| formula | system | method | remark | avg. O bond length (O CN = 2, positive polar face) [Å] | average q_Bader of O bound to 2 cations (P+ face) [e] | avg. O bond length (O CN = 3, positive polar face) [Å] | average q_Bader of O bound to 3 cations (P+ face) [e] |
|---|---|---|---|---|---|---|---|
| free-standing (011) slab of polar orthorhombic (Pca21) Hf0.5Zr0.5O2 with 8 cation layers | polar c axis, alternating Hf and Zr planes, 1×2 supercell, 3 OH⁻ adsorbed on the positive surface and 3 H⁺ on the negative surface per 75 Å² cell | r²SCAN+rVV10 | not checked against measurements; it may have no barrier to the lower form; only metastable | 2.03 | -1.30 | 2.12 | -1.30 |